| crystal | case | method | remark | result |
|---|---|---|---|---|
| the gas-phase dissociative ionization e⁻ + Mo(CO)4(N2) → Mo(CO)3(N2) + CO⁺ + 2 e⁻ | - | ωB97M-V//ωB97X-D3(BJ) | not checked against measurements | E_th (thermochemical, 0 K) 15.69 eV |
| H/Si(111) | neutral Ga atom on Si's site, 1.15 nm² cell | RPBE//r2SCAN+rVV10 | r2SCAN+rVV10 missed its lab check | segregation energy from the eighth atomic layer to the top atomic layer (negative if favourable) 0.22 eV; segregation energy from the eighth atomic layer to the second atomic layer (negative if favourable) 0.11 eV; segregation energy from the eighth atomic layer to the third atomic layer (negative if favourable) -0.02 eV; segregation energy from the eighth atomic layer to the fourth atomic layer (negative if favourable) 0.01 eV; segregation energy from the eighth atomic layer to the top atomic layer, with that site's H gone to the gas as ½ H2 (negative if favourable) 0.00 eV |